First-principles data

Crystal & Symmetry & Case & Functional & Result \\
\hline
orthorhombic MgFeCo & Imma & - & r2SCAN meta-GGA & bulk modulus 113 GPa \\
HoPt3 & Pm-3m & - & linear response in r2SCAN & electron-phonon coupling λ 0.29 \\
cubic Laves phase LaAl$_2$ & - & - & r2SCAN, quasi-harmonic to first order & mean linear thermal expansion at 300 K by r2SCAN 11.6 10⁻⁶/K; mean linear thermal expansion from 300 to 1000 K by r2SCAN 12.3 10⁻⁶/K; mean Grüneisen parameter at 300 K by r2SCAN 1.37; thermal pressure coefficient at 300 K by r2SCAN 2.40 MPa/K \\
monoclinic Ag$_2$ZnSnTe$_3$Se & Cm & - & r2SCAN+rVV10 & energy of formation -0.25 eV/atom \\
orthorhombic Y$_2$HfO$_5$ & Cmcm & temperature: 300, grain: 20, mass of: Y, mass: 27.0 & Boltzmann equation in the hybrid HSE06, with Y's mass set to 27 & mean lattice thermal conductivity in grains of 20 nm at 300 K by the Boltzmann equation in HSE06, with one element's mass changed 4.09 W/(m K) \\
tetragonal Cd$_2$SiTe$_4$ & I-42m & (101) surface plane & r2SCAN+rVV10 & surface energy 0.33 J/m2 \\
hexagonal Ra$_2$Mn$_2$Bi$_2$O & P6$_3$/mmc & - & HSE06 hybrid DFT & calculated band gap 1.29 eV \\
rhombohedral MgPtO$_3$ & R-3 & element: O & harmonic phonons in HSE06 (as a correction to r2SCAN's) & root-mean-square displacement of O along one axis at 0 K by HSE06 0.0498 Å; root-mean-square displacement of O along one axis at 298 K by HSE06 0.069 Å \\
rhombohedral CeTh$_3$O$_8$ & R-3m & - & Boltzmann equation in r2SCAN & share of the lattice thermal conductivity that is tunnelling between modes at 300 K by the Boltzmann equation in r2SCAN 8.65 %; ratio of the best direction's lattice thermal conductivity to the worst's at 300 K by the Boltzmann equation in r2SCAN 1.12; lattice thermal conductivity in its worst direction at 300 K by the Boltzmann equation in r2SCAN 9.32 W/(m K); mean width of the phonons, as a share of their frequency, at 300 K by the Boltzmann equation in r2SCAN 2.17 %; mean lattice thermal conductivity in r2SCAN at 300 K 10.08 W/(m K) \\
triclinic CuZnW$_2$O$_8$ & P-1 & - & r2SCAN+U & volume 11.0 Å³/atom \\
hexagonal SrZn$_5$ & P6/mmm & - & r2SCAN meta-GGA & bulk modulus 65 GPa \\
MgZn3Se4 & I-42m & - & r2SCAN meta-GGA & energy of formation -0.99 eV/atom \\
orthorhombic PbAl$_4$O$_7$ & Pmn2$_1$ & - & r2SCAN meta-GGA & energy of formation -2.91 eV/atom \\
Cd4ZnS5 & R3m & - & r2SCAN with spin-orbit coupling & share of Rashba's pattern in the conduction edge's spins in r2SCAN 0.00 %; valley splitting of the valence edge in r2SCAN 0.000 meV \\
orthorhombic HoPt & Cmcm & - & GGA-PBEsol & resistivity at 300 K of a square wire 8 nm wide 17.9 μΩ cm \\
La2SnO5 & Pnma & - & HSE06 hybrid DFT & calculated least direct gap 4.51 eV; calculated band gap with spin-orbit coupling 4.50 eV; density 6.44 g/cm³; energy above competing phases 52 meV/atom \\
tetragonal ordered InSb$_{0.5}$P$_{0.5}$ & I-42d & (110) surface plane & r2SCAN+rVV10 & surface energy 0.66 J/m2 \\
Ba4Sn9Bi3 & R3m & - & r2SCAN+rVV10, from the optical spectrum & plasma energy of the free electrons 3.04 eV \\
monoclinic K$_2$BeO$_2$ & P2$_1$/c & - & r2SCAN meta-GGA & density-of-states mass of the electrons 0.48 mₑ; density-of-states mass of the holes 21.65 mₑ; electrons' least distance to the next band, among the states near their edge 2.04 eV; electron mass in the lightest direction 0.45 mₑ; electron mass in the heaviest direction 0.53 mₑ; distance from the electrons' edge to the other spin's 0.00 eV \\
TaVO4 & I41md & - & r2SCAN+U & net moment 0.33 μB/atom \\
trigonal Na$_2$SrO$_2$ & P-3m1 & - & G0W0 with the Bethe-Salpeter equation (from r2SCAN) & calculated optical gap by G0W0 and the Bethe-Salpeter equation 4.66 eV; energy of the lowest direct exciton by G0W0 and the Bethe-Salpeter equation 4.66 eV; calculated binding energy of the exciton that the optical gap counts 0.53 eV \\
tetragonal SrTe$_2$ & I4/mcm & - & strained cells' levels (r2SCAN, without spin-orbit coupling) & holes' deformation potential 2.8 eV \\
BaLa2O4 & Pnma & - & r2SCAN, at 300 K with vibrations & volume at 300 K with vibrations by r2SCAN 18.17 Å³ per atom \\
MnCoGe & P63mc & j: 1.2, double counting: fixed, bands: r2scan, kelvin: 600 & r2SCAN+DMFT at 600 K with J = 1.2 eV and a fixed double counting, paramagnetic, with an assumed rate for phonons & paramagnet's resistivity at 600 K by DMFT 121 μΩ cm; paramagnet's Seebeck coefficient at 600 K by DMFT 8 μV/K \\